Computed values

A15 Ta3Au in Pm-3n, Zr substituting for Au, 1 in 8 | GAM | near-Fermi-level density of states (DOS, window half-width ≈ 0.4 eV): 1.066 states/eV per atom